First-principles data

crystal & space group & functional & result \\
\hline
Lu5Zr3Ni16As12 & P-62m & r²SCAN & field gradient Vzz (Zr) -4.14 ×10²¹ V/m²; field gradient's asymmetry (Zr) 0.55; quadrupole coupling size (Zr) 17.6 MHz; highest NQR line (Zr) 5.02 MHz \\
Sr₂RhSi₃ & Fmmm, No. 69 & r²SCAN & field gradient Vzz (Rh) 10.1 ×10²¹ V/m²; field gradient's asymmetry (Rh) 0.04 \\
Eu2BN2Cl & R-3m & r²SCAN & field gradient Vzz (Cl) 0.14 ×10²¹ V/m²; field gradient's asymmetry (Cl) 0.00; quadrupole coupling size (Cl) 0.269 MHz; highest NQR line (Cl) 0.134 MHz \\
ZrP₂S₇ & Fddd, No. 70 & r2SCAN+rVV10 & field gradient Vzz (Zr) -6.39 ×10²¹ V/m²; field gradient's asymmetry (Zr) 0.96; quadrupole coupling size (Zr) 27.2 MHz; highest NQR line (Zr) 7.24 MHz; field gradient Vzz (P) -2.95 ×10²¹ V/m²; field gradient's asymmetry (P) 0.88 \\
FrLi₂Cl₃ & Pbcn, No. 60 & r2SCAN+rVV10 & field gradient Vzz (Fr) -2.50 ×10²¹ V/m²; field gradient's asymmetry (Fr) 0.76; field gradient Vzz (Li) 0.044 ×10²¹ V/m²; field gradient's asymmetry (Li) 0.20; quadrupole coupling size (Li) 0.042 MHz; highest NQR line (Li) 0.021 MHz \\
C₁₂H₆N₂O₂S₂ & P2₁/c, No. 14 & r2SCAN+rVV10 & field gradient Vzz (O) -13.3 ×10²¹ V/m²; field gradient's asymmetry (O) 0.39; quadrupole coupling size (O) 8.23 MHz; highest NQR line (O) 2.40 MHz; field gradient Vzz (N) -6.87 ×10²¹ V/m²; field gradient's asymmetry (N) 0.38 \\
BaAgPuSe₃ & Cmcm, No. 63 & r2SCAN+rVV10 & field gradient Vzz (Ag) 2.47 ×10²¹ V/m²; field gradient's asymmetry (Ag) 0.98; field gradient Vzz (Ba) -1.46 ×10²¹ V/m²; field gradient's asymmetry (Ba) 0.19; quadrupole coupling size (Ba) 8.34 MHz; highest NQR line (Ba) 4.19 MHz \\
Y₂NiRhAl & Imm2, No. 44 & r²SCAN & field gradient Vzz (Y) -4.89 ×10²¹ V/m²; field gradient's asymmetry (Y) 0.97; field gradient Vzz (Ni) 5.39 ×10²¹ V/m²; field gradient's asymmetry (Ni) 0.68; quadrupole coupling size (Ni) 21.1 MHz; highest NQR line (Ni) 11.3 MHz \\
CsCaAlTe₃ & Cmcm, No. 63 & r2SCAN+rVV10 & field gradient Vzz (Cs) 3.25 ×10²¹ V/m²; field gradient's asymmetry (Cs) 0.37; quadrupole coupling size (Cs) 0.269 MHz; highest NQR line (Cs) 0.057 MHz; field gradient Vzz (Ca) 1.17 ×10²¹ V/m²; field gradient's asymmetry (Ca) 0.35 \\
MgZn₂Cr₃O₈ & R-3m, No. 166 & r2SCAN+U & field gradient Vzz (Mg) -0.32 ×10²¹ V/m²; field gradient's asymmetry (Mg) 0.00; quadrupole coupling size (Mg) 1.55 MHz; highest NQR line (Mg) 0.464 MHz; field gradient Vzz (Zn) 0.68 ×10²¹ V/m²; field gradient's asymmetry (Zn) 0.00 \\
double perovskite NaLaMgWO₆ & C2/m, No. 12 & r²SCAN & field gradient Vzz (W) 8.97 ×10²¹ V/m²; field gradient's asymmetry (W) 0.13 \\
K₃Nb(O₂)₄ & I-42m, No. 121 & r²SCAN & field gradient Vzz (Nb) -13.4 ×10²¹ V/m²; field gradient's asymmetry (Nb) 0.00; quadrupole coupling size (Nb) 104 MHz; highest NQR line (Nb) 17.3 MHz \\
Ba₂Sr₃Mg₂ & Cmmm, No. 65 & r²SCAN & field gradient Vzz (Ba) 1.39 ×10²¹ V/m²; field gradient's asymmetry (Ba) 0.58; quadrupole coupling size (Ba) 7.91 MHz; highest NQR line (Ba) 4.17 MHz; field gradient Vzz (Mg) 0.24 ×10²¹ V/m²; field gradient's asymmetry (Mg) 0.27 \\
MgMn₄Ta₄Nb₄O₂₄ & P1, No. 1 & r2SCAN+U & field gradient Vzz (Mg) 0.49 ×10²¹ V/m²; field gradient's asymmetry (Mg) 0.49; quadrupole coupling size (Mg) 2.36 MHz; highest NQR line (Mg) 0.679 MHz \\
YCo12 & I4/mmm & r²SCAN & field gradient Vzz (Y) -0.69 ×10²¹ V/m²; field gradient's asymmetry (Y) 0.00 \\
VMoO₅ & Cm, No. 8 & r2SCAN+U & field gradient Vzz (V) 4.16 ×10²¹ V/m²; field gradient's asymmetry (V) 0.83; quadrupole coupling size (V) 5.23 MHz; highest NQR line (V) 1.04 MHz; field gradient Vzz (Mo) 9.90 ×10²¹ V/m²; field gradient's asymmetry (Mo) 0.87 \\
SnBrCl & Pnma, No. 62 & r2SCAN+rVV10 & field gradient Vzz (Cl) 6.27 ×10²¹ V/m²; field gradient's asymmetry (Cl) 0.33; quadrupole coupling size (Cl) 12.4 MHz; highest NQR line (Cl) 6.31 MHz \\
La₅Zn₂Si & I4/mcm, No. 140 & r²SCAN & field gradient Vzz (Zn) 1.85 ×10²¹ V/m²; field gradient's asymmetry (Zn) 0.12; quadrupole coupling size (Zn) 5.45 MHz; highest NQR line (Zn) 1.63 MHz; field gradient Vzz (Si) -3.02 ×10²¹ V/m²; field gradient's asymmetry (Si) 0.00 \\
Zr4CuGe & I422 & r²SCAN & field gradient Vzz (Zr) 6.84 ×10²¹ V/m²; field gradient's asymmetry (Zr) 0.46; quadrupole coupling size (Zr) 29.1 MHz; highest NQR line (Zr) 8.40 MHz; field gradient Vzz (Cu) -1.32 ×10²¹ V/m²; field gradient's asymmetry (Cu) 0.00 \\
Y₃NiIn₃Sn₂ & P-62m, No. 189 & r²SCAN & field gradient Vzz (In) -11.1 ×10²¹ V/m²; field gradient's asymmetry (In) 0.42; quadrupole coupling size (In) 206 MHz; highest NQR line (In) 33.9 MHz; field gradient Vzz (Sn) -15.7 ×10²¹ V/m²; field gradient's asymmetry (Sn) 0.01 \\
AcSbOS₂ & P4/nmm, No. 129 & r2SCAN+rVV10 & field gradient Vzz (Ac) 17.5 ×10²¹ V/m²; field gradient's asymmetry (Ac) 0.00; field gradient Vzz (Sb) -28.4 ×10²¹ V/m²; field gradient's asymmetry (Sb) 0.00; quadrupole coupling size (Sb) 372 MHz; highest NQR line (Sb) 112 MHz \\
La₂FeRu₂ & Immm, No. 71 & r²SCAN & field gradient Vzz (Ru) -12.0 ×10²¹ V/m²; field gradient's asymmetry (Ru) 0.46; quadrupole coupling size (Ru) 134 MHz; highest NQR line (Ru) 38.7 MHz \\
La₃RuAg & Pnma, No. 62 & r²SCAN & field gradient Vzz (Ru) -8.29 ×10²¹ V/m²; field gradient's asymmetry (Ru) 0.96; quadrupole coupling size (Ru) 92.2 MHz; highest NQR line (Ru) 24.6 MHz; field gradient Vzz (Ag) -7.00 ×10²¹ V/m²; field gradient's asymmetry (Ag) 0.23 \\
LaPdGaGe₂ & I-4m2, No. 119 & r²SCAN & field gradient Vzz (La) 0.72 ×10²¹ V/m²; field gradient's asymmetry (La) 0.00; quadrupole coupling size (La) 3.58 MHz; highest NQR line (La) 0.766 MHz; field gradient Vzz (Pd) -3.34 ×10²¹ V/m²; field gradient's asymmetry (Pd) 0.00 \\
RhIrGa₂ & P4/mmm, No. 123 & r²SCAN & field gradient Vzz (Rh) 0.72 ×10²¹ V/m²; field gradient's asymmetry (Rh) 0.00; field gradient Vzz (Ga) -0.06 ×10²¹ V/m²; field gradient's asymmetry (Ga) 0.00; quadrupole coupling size (Ga) 0.237 MHz; highest NQR line (Ga) 0.118 MHz \\
RbTlGeSe₂S & C2/m, No. 12 & r2SCAN+rVV10 & field gradient Vzz (Rb) 3.21 ×10²¹ V/m²; field gradient's asymmetry (Rb) 0.01; quadrupole coupling size (Rb) 10.4 MHz; highest NQR line (Rb) 5.18 MHz; field gradient Vzz (Tl) -9.75 ×10²¹ V/m²; field gradient's asymmetry (Tl) 0.19 \\
CH6Cl3HgN & P32 & r2SCAN+rVV10 & field gradient Vzz (N) 1.58 ×10²¹ V/m²; field gradient's asymmetry (N) 0.29; quadrupole coupling size (N) 0.780 MHz; highest NQR line (N) 0.642 MHz; field gradient Vzz (C) 4.46 ×10²¹ V/m²; field gradient's asymmetry (C) 0.01 \\
La2CoAuC & P4/mmm & r²SCAN & field gradient Vzz (La) -28.3 ×10²¹ V/m²; field gradient's asymmetry (La) 0.25; quadrupole coupling size (La) 141 MHz; highest NQR line (La) 30.0 MHz; field gradient Vzz (Co) -7.25 ×10²¹ V/m²; field gradient's asymmetry (Co) 0.00 \\
Y₂Ag₃Zn & Fmmm, No. 69 & r²SCAN & field gradient Vzz (Zn) 8.96 ×10²¹ V/m²; field gradient's asymmetry (Zn) 0.06; quadrupole coupling size (Zn) 26.4 MHz; highest NQR line (Zn) 7.93 MHz \\
Ba2ZnTeO6 & R-3m & r²SCAN & field gradient Vzz (Zn) 1.01 ×10²¹ V/m²; field gradient's asymmetry (Zn) 0.00; quadrupole coupling size (Zn) 2.99 MHz; highest NQR line (Zn) 0.896 MHz \\
YIr₄Zn₈ & I4/mmm, No. 139 & r²SCAN & field gradient Vzz (Y) 6.07 ×10²¹ V/m²; field gradient's asymmetry (Y) 0.00 \\
Ca₃Ni₄Sn₄ & I-43m, No. 217 & r²SCAN & field gradient Vzz (Ca) -4.34 ×10²¹ V/m²; field gradient's asymmetry (Ca) 0.00; quadrupole coupling size (Ca) 4.29 MHz; highest NQR line (Ca) 0.918 MHz; field gradient Vzz (Ni) -0.96 ×10²¹ V/m²; field gradient's asymmetry (Ni) 0.00 \\